[GGA-PBEsol] In7PAs6 (space group R3m), +2% uniaxial strain along [11-20]: volume = 28.0 Å³ per atom
[PBEsol+U+D3(BJ)] BiMg₂O₆Sb (space group R3̄, #148): elastic constant C13 = 94.07 GPa, elastic constant C33 = 244.6 GPa, elastic constant C44 = 76.35 GPa, Poisson's ratio (Hill average) = 0.278, longitudinal speed of sound in a polycrystal = 6.350 km/s, transverse speed of sound in a polycrystal = 3.520 km/s
[B1WC] As₂K₂Pt (space group Cmcm, #63), on the lattice of K2PtP2: calculated smallest direct gap = 1.301 eV
[r²SCAN] Cu₂GaInS₄ (space group I4̄, #82), +1.8% shear strain between [001] and [110] (remark: without LO-TO splitting): top optical phonon = 341 cm⁻¹